Task: estimate the RPA@PBEsol//r²SCAN+rVV10 result for AlCl3 on Cl-functionalized α-cristobalite SiO2(101) (4.9 Cl per nm²) (not dissociated, surface concentration 0.61E14 cm-2) (remark: not checked against measurements; counts from the monomer, though the vapour can be largely dimers).
Answer: adsorption energy (negative if bound) -0.45 eV